{"formula": "RbKGa2H2", "sg": "Cm", "xc": "r2SCAN", "density [g/cm³]": 3.200, "mean distance from K to its 4 nearest neighbours [Å]": 2.852, "mean distance from Rb to its 4 nearest neighbours [Å]": 2.809}
{"formula": "MgLi2SiSeS3", "sg": "Cm", "xc": "PBEsol", "density [g/cm³]": 2.444, "mean distance to the nearest neighbour [Å]": 2.259, "lattice constant a [Å]": 7.746, "lattice constant b [Å]": 7.658, "lattice constant c [Å]": 6.710, "β of the conventional cell [°]": 124.5}
{"formula": "Ba3SiGe2O9", "sg": "R-3m", "xc": "r2SCAN", "density [g/cm³]": 6.325, "mean distance to the nearest neighbour [Å]": 2.042, "lattice constant a [Å]": 5.666, "lattice constant c [Å]": 20.66, "mean distance from Si to its 6 nearest neighbours [Å]": 1.807, "mean distance from Ge to its 6 nearest neighbours [Å]": 1.920}
{"formula": "Zn3CdAs4O14", "sg": "P1", "xc": "r2SCAN", "density [g/cm³]": 5.076, "mean distance to the nearest neighbour [Å]": 1.755, "lattice constant a [Å]": 4.800, "lattice constant b [Å]": 5.536, "lattice constant c [Å]": 10.86, "mean distance from Zn to its 5 nearest neighbours [Å]": 2.089}
{"formula": "Pt2Ni3Cu2Al7", "sg": "Amm2", "xc": "PBEsol", "density [g/cm³]": 8.145, "mean distance to the nearest neighbour [Å]": 2.527, "lattice constant a [Å]": 3.084, "lattice constant b [Å]": 4.088, "lattice constant c [Å]": 28.53, "mean distance from Pt to its 8 nearest neighbours [Å]": 2.586}
{"formula": "Ni2Cu4SnSb7", "sg": "Pm", "xc": "PBEsol", "density [g/cm³]": 8.036, "mean distance to the nearest neighbour [Å]": 2.591, "lattice constant a [Å]": 7.273, "lattice constant b [Å]": 4.195, "lattice constant c [Å]": 9.422, "β of the conventional cell [°]": 105.2}
{"formula": "Sc2Ag", "sg": "C2/m", "xc": "r2SCAN", "density [g/cm³]": 4.977, "mean distance to the nearest neighbour [Å]": 2.953, "mean distance from Ag to its 12 nearest neighbours [Å]": 3.078}
{"formula": "Co3NiAu2Cu2N2", "sg": "Fmmm", "xc": "r2SCAN", "density [g/cm³]": 11.36, "mean distance to the nearest neighbour [Å]": 2.068, "lattice constant a [Å]": 7.544, "lattice constant b [Å]": 7.548, "lattice constant c [Å]": 8.053, "mean distance from Ni to its 2 nearest neighbours [Å]": 1.886}
{"formula": "Li4Ga4S4Te3Se", "sg": "P1", "xc": "HSE06", "density [g/cm³]": 3.900, "mean distance to the nearest neighbour [Å]": 2.401, "lattice constant a [Å]": 6.844, "lattice constant b [Å]": 6.907, "lattice constant c [Å]": 8.363, "mean distance from Te to its 4 nearest neighbours [Å]": 2.677}
{"formula": "Mg2CdHgZn2Te6", "sg": "C2", "xc": "PBEsol", "density [g/cm³]": 5.469, "mean distance to the nearest neighbour [Å]": 2.719, "lattice constant a [Å]": 6.320, "lattice constant b [Å]": 19.13, "lattice constant c [Å]": 6.319, "β of the conventional cell [°]": 90.19}
{"formula": "NbAl4", "sg": "Cm", "xc": "r2SCAN", "density [g/cm³]": 3.981, "mean distance to the nearest neighbour [Å]": 2.674, "lattice constant a [Å]": 5.359, "lattice constant b [Å]": 17.98, "lattice constant c [Å]": 5.302, "β of the conventional cell [°]": 100.3}
{"formula": "BeZnMg6S8", "sg": "Amm2", "xc": "HSE06", "density [g/cm³]": 2.345, "mean distance to the nearest neighbour [Å]": 2.317, "lattice constant a [Å]": 7.835, "lattice constant b [Å]": 7.831, "lattice constant c [Å]": 11.00, "mean distance from Be to its 4 nearest neighbours [Å]": 2.165}